crystal	space group	functional	magnetization M [Bohr magnetons per atom]
Ti₃MgN₄	No. 221	OFR2	0.00
Al₈Fe₄Zr	No. 139	r²SCAN	0.49